When RbAl(SO₄)₂ in P-3m1, trigonal is calculated with r2SCAN, the density is 2.93 g/cm³, the energy above competing phases is 34 meV/atom and the cohesive energy is 4.78 eV/atom.
We ran r2SCAN+D4 on ScOF in Pmmn, orthorhombic and found that its density is 3.82 g/cm³.
We ran r2SCAN+rVV10 on Na₂Lu₆Pd₅Ag₂ intermetallic in I4/mmm, tetragonal and found that its density is 9.60 g/cm³, its cohesive energy is 4.54 eV/atom and its states at Fermi level is 0.483 per eV per atom.
When Tl₂PdCl₃F in Amm2, orthorhombic is calculated with r2SCAN+rVV10, the density is 5.84 g/cm³, the energy above competing phases is 20 meV/atom and the cohesive energy is 3.19 eV/atom.
We ran r2SCAN on CoNi₃B₄ (cobalt nickel boride) in Amm2, orthorhombic and found that its density is 7.39 g/cm³, its energy above competing phases is 5 meV/atom, its cohesive energy is 5.68 eV/atom and its states at Fermi level is 0.33 per eV per atom.
When Y6H8Se5 in R3m is calculated with r2SCAN+rVV10, the density is 5.24 g/cm³, the energy above competing phases is 76 meV/atom, the cohesive energy is 4.48 eV/atom and the states at Fermi level is 0.08 per eV per atom.
We ran r2SCAN on Sc3AlN in Pm-3m and found that its density is 3.42 g/cm³, its energy above competing phases is -81 meV/atom, its cohesive energy is 5.29 eV/atom and its states at Fermi level is 0.48 per eV per atom.
When Cd2Sb2O7 in Fd-3m is calculated with r2SCAN, the density is 7.06 g/cm³, the energy above competing phases is -56 meV/atom and the cohesive energy is 4.01 eV/atom.